Calculated properties

Crystal & Space group & System & experiment & Functional & Result \\
\hline
MgZn2HgSe4 & Pmm2 & +1% biaxial strain in the (001) plane, other dimensions held & - & MACE-MPA-0 (machine-learned potential) & lowest optical phonon at the zone centre (negative if imaginary) 31.25 cm⁻¹ \\
TiWPtAl & P4mm & - & - & PBEsol & lowest optical phonon at the zone centre (negative if imaginary) 116.3 cm⁻¹ \\
SnPbS$_{2}$ & Pmm2 & - & - & r2SCAN & lowest optical phonon at the zone centre (negative if imaginary) -115.3 cm⁻¹ \\
Ti$_{3}$ZrSe$_{8}$ & C222 & - & - & SevenNet-l3i5 (machine-learned potential) & lowest optical phonon at the zone centre (negative if imaginary) -94.71 cm⁻¹ \\
Hf3Ta3C4 & P3m1 & - & - & MACE-MPA-0 (machine-learned potential) & lowest optical phonon at the zone centre (negative if imaginary) -48.91 cm⁻¹ \\
1T-tantalum diselenide & - & -2.25% (0001) biaxial strain & - & PBE+D3(BJ) & lowest optical phonon at the zone centre (negative if imaginary) 157.7 cm⁻¹ \\
beta-Sn & I41/amd & -1% biaxial strain in the (001) plane & - & PBEsol & lowest optical phonon at the zone centre (negative if imaginary) 45.13 cm⁻¹ \\
HfNbCN & P4/mmm & +1.5% biaxial strain in the (001) plane, other dimensions held & - & PBEsol & lowest optical phonon at the zone centre (negative if imaginary) 168.4 cm⁻¹ \\
Al$_{3}$Cu$_{2}$ & P$\bar{3}$m1 & -1.6% (0001) biaxial strain & - & PET-OMat-S (machine-learned potential) & lowest optical phonon at the zone centre (negative if imaginary) 133.7 cm⁻¹ \\
Hf$_{3}$WO$_{8}$ & P2/m & - & - & PET-OMat-S (machine-learned potential) & lowest optical phonon at the zone centre (negative if imaginary) -390.8 cm⁻¹ \\
gamma-titanium aluminide & P4/mmm & -2.4% (100) biaxial strain & - & MEAM (force field) & lowest optical phonon at the zone centre (negative if imaginary) 249.1 cm⁻¹ \\
titanium orthosilicate & Cmmm & +0.5% (001) biaxial strain & - & PET-OMat-S (machine-learned potential) & lowest optical phonon at the zone centre (negative if imaginary) 83.07 cm⁻¹ \\
MoIn$_{2}$O$_{6}$ & P4$_{2}$/mnm & - & - & PBE & lowest optical phonon at the zone centre (negative if imaginary) 53.40 cm⁻¹ \\
hafnium orthosilicate & I$\bar{4}$m2 & +1.5% (001) biaxial strain & unstrained HfSiO4 (phase not stated): electronic permittivity 3.8 & LDA & lowest optical phonon at the zone centre (negative if imaginary) 130.7 cm⁻¹; mean electronic relative permittivity 3.883; long-wavelength refractive index (mean over directions) 1.970; birefringence (extraordinary less ordinary index) 0.033 \\
PbHgSe$_{2}$ & P4/mmm & cell parameters taken from HgPbS$_{2}$ & - & vdW-DF2 & lowest optical phonon at the zone centre (negative if imaginary) 21.58 cm⁻¹ \\
BaSnS2 & P21/c & +2% uniaxial strain along [010] & - & PBEsol & lowest optical phonon at the zone centre (negative if imaginary) 20.36 cm⁻¹; mean electronic relative permittivity 7.663; long-wavelength refractive index (mean over directions) 2.768 \\
RuSi$_{2}$ & Fm$\bar{3}$m & cell parameters taken from CoSi$_{2}$ & - & LDA & lowest optical phonon at the zone centre (negative if imaginary) 403.9 cm⁻¹ \\
InScYN$_{3}$ & P3m1 & - & - & PBEsol & lowest optical phonon at the zone centre (negative if imaginary) 104.7 cm⁻¹; mean electronic relative permittivity 9.397; long-wavelength refractive index (mean over directions) 3.065 \\
ZnAgZrC$_{2}$ & I$\bar{4}$m2 & - & - & r2SCAN & lowest optical phonon at the zone centre (negative if imaginary) 30.82 cm⁻¹ \\
Sr2ZrSnO6 & I4/m & - & - & rigid-ion Morse (force field) & lowest optical phonon at the zone centre (negative if imaginary) -45.20 cm⁻¹ \\
wurtzite indium(III) arsenide & - & -1.5% (0001) biaxial strain & - & revPBE & lowest optical phonon at the zone centre (negative if imaginary) 39.86 cm⁻¹ \\
SnSi$_{3}$Ge$_{4}$ & Pmm2 & +1% (001) biaxial strain & - & PET-OMat-S (machine-learned potential) & lowest optical phonon at the zone centre (negative if imaginary) 59.85 cm⁻¹ \\
LaGa3 & Pm-3m & - & - & r2SCAN & lowest optical phonon at the zone centre (negative if imaginary) -82.92 cm⁻¹ \\
Bi$_{2}$Sn$_{2}$Ni$_{3}$ & Cm & - & - & LDA & lowest optical phonon at the zone centre (negative if imaginary) 78.62 cm⁻¹ \\